crystal	space group	method	result
Sc4LiAg3	#123	PET-OMAD-S (machine-learned potential)	shear modulus (Hill average) 28.24 GPa; Young's modulus (Hill average) 74.14 GPa; elastic constant C11 87.56 GPa; elastic constant C12 59.48 GPa; elastic constant C13 54.33 GPa; elastic constant C33 82.61 GPa
ordered Ba0.25Sr0.75S	#123	DFT (PBEsol)	elastic Debye temperature 308.5 K